Simulation summary

At the r2SCAN+rVV10 level, HCOOH on hydroxylated m-HfO2(-111) (2.3 terminal OH, 2.3 bridging OH, 2.3 H2O per nm²) (coverage 0.76 per nm², intact) (remark: at best metastable, as a reacted form is lower in r2SCAN+rVV10) shows a min. d(O–Hf), adsorbate O to surface Hf of 2.22 Å, a r_min(H···O), hydrogen bond O–H···O with adsorbate as H donor of 1.34 Å, a largest O-H bond length change upon adsorption of 0.140 Å, a largest C-O bond length change upon adsorption of -0.069 Å and a largest C-H bond length change upon adsorption of -0.002 Å.